Simulation summary

Compound	Symmetry	System	Theory	Remark	Result
periodic anatase TiO2/SnO2 (001) heterostructure	-	3 and 1 cation planes in turn, stress-free, space group P-4m2	r2SCAN+rVV10	not checked against measurements	effective coordination number of Sn 5.8; largest displacement of Sn from its ideal site 0.00 Å; largest displacement of O from its ideal site 0.16 Å
CH3F/C54-TiSi2(001), clean surface	-	coverage 0.64 per nm², intact	optB88-vdW	the thin slab distorts; the surface is metastable, as it has a lower form	shortest bond from adsorbate F to surface Ti 2.22 Å
IGZO (InGaZnO4)	P2/m, #10	nearest-neighbor Si_Ga–O_i pair, with its cations ordered, in its lowest form at each charge	DFT-r2SCAN	not checked against measurements	lowest principal value of the elastic dipole (positive if it expands the crystal) (charge -1, Fermi level at the valence band top) -4.1 eV; middle principal value of the elastic dipole (positive if it expands the crystal) (charge -1, Fermi level at the valence band top) 4.7 eV; highest principal value of the elastic dipole (positive if it expands the crystal) (charge -1, Fermi level at the valence band top) 9.6 eV
gas-phase dissociative electron attachment e⁻ + nBuNH2 → NH2CH2CH2⁻ + C2H5	-	parent molecule: butylamine	CCSD(T)//ωB97X-D3(BJ)	not checked against measurements	thermochemical threshold energy at 0 K 3.45 eV
zinc-blende cadmium sulfide	F-43m, #216	point defect Zn_Cd	DD-RSH-CAM	a charge may not be stable	transition level above valence band (+2/0) 0.16 eV; transition level below conduction band (+2/0) 2.52 eV
amorphous In-Ga-Zn oxide (In:Ga:Zn = 1:3:2)	-	H atom (of a hydroxyl; nearest O at 0.971 and 2.12 Å; its O has Zn at 2.08 Å (which has 5 O), In at 2.27 Å (6 O), In at 2.32 Å (6 O)) at interstitial H (charge +1; as a hydroxyl; nearest metals Zn at 2.4 Å, In at 2.5 Å, In at 2.8 Å, Ga at 2.9 Å and Zn at 2.9 Å)	LAK on r2SCAN geometries	such values missed their lab check, which had only other elements; a learned potential made the glass	quadrupole coupling C_Q of ²H 0.286 MHz; field-gradient asymmetry η 0.04
4H-silicon carbide	-	point defect Fe_Si, 4H polytype, charge +2, spin 1, on the hexagonal site of Si, about C3v symmetry, nucleus: Si with 4 C at 1.87 to 1.93 Å, 3.11 Å from the atom with the most spin, mean of 3 alike	DD-PBE0 on HSE06 geometries	may be spin-contaminated	net spin on the atom (in its Voronoi cell) 0.012 electrons
TiBr2(ads) → TiBr(ads) + Br(ads) on Al-terminated γ-TiAl(110)	-	-	harmonic transition-state theory on RPBE//rev-vdW-DF2	-	log10 of the backward rate constant in s⁻¹ (300 °C, per site at unit coverages) 11.4